Computed values

At the HSE level, Ru on the Si site in zinc-blende Ge0.5Si0.5 (chemical potentials referenced to the elemental phases) (remark: a hybrid suits this metal reservoir poorly; not checked against measurements) shows a defect formation energy with E_F halfway between the VBM and CBM of 1.27 eV, a stable charge state q at midgap E_F of 0.00 e, a formation energy in the 0 charge state with the Fermi level at the valence band maximum of 1.27 eV and a formation energy in the -1 charge state with the Fermi level at the valence band maximum of 2.27 eV. According to rev-vdW-DF2 with HSE06 band edges, B on the O site in ferroelectric TaLiO3 (chemical potentials referenced to the elemental phases) (remark: an unsure finite-size correction; not checked against measurements) has a defect formation energy with E_F halfway between the VBM and CBM of 1.47 eV and a stable charge state q at midgap E_F of 5 e. At the rev-vdW-DF2 with HSE06 band edges level, B on the As site in monoclinic As2Se3 (4e site, 3 × Se at avg. 2.42 Å, all Δμ = 0 vs. the pure elements) (remark: not checked against measurements) shows a defect formation energy with E_F halfway between the VBM and CBM of 0.74 eV and a stable charge state q at midgap E_F of 0.00 e. At the HSE level, Cl in an interstitial position in C (Fd-3m) (chemical potentials referenced to the elemental phases) (remark: a lower state may be missing; not checked against measurements) shows a defect formation energy with E_F halfway between the VBM and CBM of 21.62 eV, a stable charge state q at midgap E_F of 0.00 e, a formation energy in the +1 charge state with the Fermi level at the valence band maximum of 19.70 eV, a formation energy in the 0 charge state with the Fermi level at the valence band maximum of 21.62 eV and a formation energy in the -1 charge state with the Fermi level at the valence band maximum of 24.66 eV. At the r2SCAN with HSE06 band edges level, substitutional Co in diamond-cubic Ge (Fd-3m) (chemical potentials referenced to the elemental phases) (remark: an unsure finite-size correction; not checked against measurements) shows a defect formation energy with E_F halfway between the VBM and CBM of 1.38 eV and a stable charge state q at midgap E_F of -1 e. At the r2SCAN with HSE06 band edges level, Al on the C site in Si2CN4 (Aea2) (chemical potentials referenced to the elemental phases) (remark: not converged with the cell's size; not checked against measurements) shows a defect formation energy with E_F halfway between the VBM and CBM of 1.76 eV and a stable charge state q at midgap E_F of -1 e. According to r2SCAN with HSE06 band edges, Y on Sc's site in ScAl7N8 (Cm) (an ordered alloy, with the pure elements as reservoirs) (remark: not checked against measurements) has a defect formation energy with E_F halfway between the VBM and CBM of 1.50 eV and a stable charge state q at midgap E_F of 0.00 e. At the rev-vdW-DF2 with HSE06 band edges level, F on Se's site in wurtzite CdSe (P63mc) (with the pure elements as reservoirs) (remark: not checked against measurements) shows a defect formation energy with E_F halfway between the VBM and CBM of -1.78 eV and a stable charge state q at midgap E_F of 1 e. According to HSE, Al on the Nb site in zeta-Nb2O5 (chemical potentials referenced to the elemental phases) (remark: a hybrid suits this metal reservoir poorly; not checked against measurements) has a defect formation energy with E_F halfway between the VBM and CBM of 2.87 eV, a stable charge state q at midgap E_F of -2 e, a formation energy in the 0 charge state with the Fermi level at the valence band maximum of 4.53 eV and a formation energy in the -2 charge state with the Fermi level at the valence band maximum of 7.04 eV. At the HSE level, F in an interstitial position in monoclinic ZrO2 (P2_1/c) (chemical potentials referenced to the elemental phases) (remark: a lower state may be missing; not checked against measurements) shows a defect formation energy with E_F halfway between the VBM and CBM of -1.16 eV, a stable charge state q at midgap E_F of -1 e and a formation energy in the -1 charge state with the Fermi level at the valence band maximum of 1.48 eV. According to HSE, P in an interstitial position in molybdenite (MoS2) (P6_3/mmc) (chemical potentials referenced to the elemental phases) (remark: a lower state may be missing; not checked against measurements) has a defect formation energy with E_F halfway between the VBM and CBM of 2.85 eV, a stable charge state q at midgap E_F of -1 e, a formation energy in the 0 charge state with the Fermi level at the valence band maximum of 3.40 eV and a formation energy in the -1 charge state with the Fermi level at the valence band maximum of 3.57 eV. At the r2SCAN+rVV10 with HSE06 band edges level, Ni in an interstitial position in h-BN (P6_3/mmc) (chemical potentials referenced to the elemental phases) (remark: a lower state may be missing; not checked against measurements) shows a defect formation energy with E_F halfway between the VBM and CBM of 3.21 eV and a stable charge state q at midgap E_F of 0.00 e. At the r2SCAN with HSE06 band edges level, Zn on the Mg site in rock-salt MgO (chemical potentials referenced to the elemental phases) (remark: not checked against measurements) shows a defect formation energy with E_F halfway between the VBM and CBM of 2.84 eV and a stable charge state q at midgap E_F of 0.00 e. According to HSE, interstitial Ni in wurtzite AlN (P63mc) (with the pure elements as reservoirs) (remark: a lower state may be missing; a hybrid suits this metal reservoir poorly; not checked against measurements) has a defect formation energy with E_F halfway between the VBM and CBM of 4.64 eV, a stable charge state q at midgap E_F of 1 e, a formation energy in the +2 charge state with the Fermi level at the valence band maximum of -0.03 eV, a formation energy in the +1 charge state with the Fermi level at the valence band maximum of 1.84 eV, a formation energy in the 0 charge state with the Fermi level at the valence band maximum of 4.88 eV and a formation energy in the -2 charge state with the Fermi level at the valence band maximum of 15.95 eV. At the HSE level, Ar in an interstitial position in 3C-SiC (F-43m) (chemical potentials referenced to the elemental phases) (remark: a lower state may be missing; not checked against measurements) shows a defect formation energy with E_F halfway between the VBM and CBM of 13.92 eV, a stable charge state q at midgap E_F of 2 e, a formation energy in the +2 charge state with the Fermi level at the valence band maximum of 11.70 eV, a formation energy in the +1 charge state with the Fermi level at the valence band maximum of 13.13 eV and a formation energy in the 0 charge state with the Fermi level at the valence band maximum of 15.20 eV. At the rev-vdW-DF2 with HSE06 band edges level, Zr on the Y site in Al3YN4 (Cm) (ordered compound, μ_i set to the pure elements) (remark: not checked against measurements) shows a defect formation energy with E_F halfway between the VBM and CBM of -1.15 eV and a stable charge state q at midgap E_F of 1 e.